Calculated properties

Compound, Space group, Theory, Result
C9H5Cl2NO, P2/c, r²SCAN+rVV10, average QTAIM atomic volume of C 9.2 Å3; average QTAIM atomic volume of H 5.1 Å3; average QTAIM atomic volume of O 16.3 Å3; average QTAIM atomic volume of N 13.9 Å3; average QTAIM atomic volume of Cl 29.9 Å3
Sr3CaBr6Cl2, C2/m, r²SCAN+rVV10, average QTAIM atomic volume of Sr 19.5 Å3; average QTAIM atomic volume of Ca 13.7 Å3; average QTAIM atomic volume of Br 43.2 Å3; average QTAIM atomic volume of Cl 38.1 Å3
PdPtZn6, Fmmm, r²SCAN, average QTAIM atomic volume of Pd 16.8 Å3; average QTAIM atomic volume of Pt 19.7 Å3; average QTAIM atomic volume of Zn 12.7 Å3
Ra(H2S)(SH)2, Pmc21, r²SCAN+rVV10, average QTAIM atomic volume of Ra 31.4 Å3; average QTAIM atomic volume of H 6.6 Å3; average QTAIM atomic volume of S 32.2 Å3
NbMnRuAl, F-43m, r²SCAN, average QTAIM atomic volume of Nb 14.1 Å3; average QTAIM atomic volume of Mn 13.4 Å3; average QTAIM atomic volume of Ru 22.9 Å3; average QTAIM atomic volume of Al 8.7 Å3
Cs6Rb2Au2O, C2/m, r²SCAN, average QTAIM atomic volume of Cs 53.6 Å3; average QTAIM atomic volume of Rb 119.0 Å3; average QTAIM atomic volume of Au 59.8 Å3; average QTAIM atomic volume of O 20.1 Å3
CaSnB, P-6m2, r²SCAN, average QTAIM atomic volume of Ca 14.5 Å3; average QTAIM atomic volume of B 18.5 Å3; average QTAIM atomic volume of Sn 27.4 Å3
Cu6GaO8, Fm-3m, r²SCAN, average QTAIM atomic volume of Cu 13.7 Å3; average QTAIM atomic volume of Ga 7.7 Å3; average QTAIM atomic volume of O 11.2 Å3
CaRh2GaGe, I4mm, r²SCAN, average QTAIM atomic volume of Ca 13.7 Å3; average QTAIM atomic volume of Rh 20.5 Å3; average QTAIM atomic volume of Ga 16.7 Å3; average QTAIM atomic volume of Ge 18.6 Å3
C11H17N5O5, C2, r²SCAN+rVV10, average QTAIM atomic volume of C 7.4 Å3; average QTAIM atomic volume of H 4.9 Å3; average QTAIM atomic volume of O 15.9 Å3; average QTAIM atomic volume of N 14.5 Å3
C10H14S2, C2/c, r²SCAN+rVV10, average QTAIM atomic volume of C 10.5 Å3; average QTAIM atomic volume of H 6.4 Å3; average QTAIM atomic volume of S 25.7 Å3
CuZn3Ga, Cmcm, r²SCAN, average QTAIM atomic volume of Cu 13.8 Å3; average QTAIM atomic volume of Zn 14.0 Å3; average QTAIM atomic volume of Ga 15.9 Å3